Calculations on monoclinic magnesium titanium tantalum nitride MgTi3Ta2N6 (space group C2/m, #12) with DFT-PBEsol yield a net magnetic moment μ of 0.00 Bohr magnetons per atom.

Calculations on wurtzite HgSe with r2SCAN+D4 yield a net magnetic moment μ of 0.00 Bohr magnetons per atom.